crystal  theory  trap depth E_t for the first electron [eV]  U_eff [eV]  BE [eV]
three-coordinate oxygen vacancy neighboring niobium in HfO₂ at a relative chemical potential Δμ(O) of −3 eV  Ours   (r2SCAN, Freysoldt)  2.25  0.356  -0.493